Formula; Symmetry; Case; Functional; Distance from aluminum to the furthest atom in its first coordination sphere [Å]; out-of-plane strain normal to (001) [%]
Li4AlGa3O8; P1; +1.2% biaxial strain in the (001) plane; r²SCAN; 1.778; -0.940